According to DFT (r2SCAN), Rb$_{3}$Sc$_{8}$S$_{12}$ [C2/m, #12] has a formation energy per atom of -2.09 eV atom⁻¹.
At the r2SCANh level, Sr$_{3}$EuSn$_{12}$O$_{16}$ [P$\bar{6}$, #174] shows a formation energy per atom of -1.81 eV atom⁻¹.
According to DFT (r2SCAN), AuGeP [R3m, #160] has a formation energy per atom of -0.13 eV atom⁻¹.
According to r2SCAN+rVV10, ZnIn$_{10}$Al$_{8}$SiP$_{20}$ [P1, #1] has a formation energy per atom of -0.49 eV atom⁻¹.
According to DFT (r2SCAN), Ir$_{2}$Ga [C2/m, #12] has a formation energy per atom of -0.22 eV atom⁻¹.
According to DFT (r2SCAN), HfAl$_{2}$P$_{2}$Se$_{2}$ [P$\bar{3}$m1, #164] has a formation energy per atom of -0.97 eV atom⁻¹.
According to r2SCAN+rVV10, Ag$_{2}$MgSnO$_{4}$ [C2/c, #15] has a formation energy per atom of -1.59 eV atom⁻¹.
According to r2SCAN+rVV10, MgCd$_{2}$P$_{2}$ [P$\bar{3}$m1, #164] has a formation energy per atom of -0.31 eV atom⁻¹.
At the hybrid DFT (HSE06) level, LuTh$_{2}$GeSi$_{4}$ [Amm2, #38] shows a formation energy per atom of -0.65 eV atom⁻¹.
According to DFT (r2SCAN), Pt$_{2}$Nb$_{11}$N$_{10}$ [P3m1, #156] has a formation energy per atom of -1.14 eV atom⁻¹.
According to rev-vdW-DF2, Te$_{2}$Se [P6$_{3}$mc, #186] has a formation energy per atom of 0.02 eV atom⁻¹.
According to DFT (r2SCAN), SmCoGa5 [P4/mmm] has a formation energy per atom of -0.45 eV atom⁻¹.
At the DFT (r2SCAN) level, Sc$_{4}$Ir$_{3}$Hg$_{2}$ [I4/mmm, #139] shows a formation energy per atom of -0.87 eV atom⁻¹.
According to DFT (r2SCAN), Ba2La7As3S6 [I4/mmm] has a formation energy per atom of -2.23 eV atom⁻¹.
At the hybrid DFT (HSE06) level, InAlSb2 [I-42d] shows a formation energy per atom of -0.26 eV atom⁻¹.
At the DFT (r2SCAN) level, WSi$_{2}$ [C2/m, #12] shows a formation energy per atom of -0.27 eV atom⁻¹. Experimentally, WSi2 (I4/mmm) has a formation enthalpy of -94.1 kJ/mol, or -0.325 eV/atom (298 K).
According to r2SCAN+rVV10, TlCuCd$_{2}$S$_{4}$ [Pmn2$_{1}$, #31] has a formation energy per atom of -0.53 eV atom⁻¹.
At the DFT (r2SCAN) level, Nd28C2O41 [P3] shows a formation energy per atom of -3.44 eV atom⁻¹.
At the r2SCAN+rVV10 level, Tl$_{2}$HgCdInTa$_{3}$O$_{14}$ [C2/c, #15] shows a formation energy per atom of -2.09 eV atom⁻¹.
At the DFT (r2SCAN) level, Sc2CuAs [Pmmn] shows a formation energy per atom of -0.87 eV atom⁻¹.
According to DFT (r2SCAN), Li2Ag6Ru3IrO12 [P312] has a formation energy per atom of -0.92 eV atom⁻¹.
According to r2SCAN+rVV10, LaAsS [P4mm] has a formation energy per atom of -1.90 eV atom⁻¹.
At the r2SCAN+rVV10 level, Al$_{2}$SbP [I$\bar{4}$2d, #122] shows a formation energy per atom of -0.45 eV atom⁻¹.
According to DFT (r2SCAN), CaHfSb$_{2}$ [R$\bar{3}$m, #166] has a formation energy per atom of -0.91 eV atom⁻¹.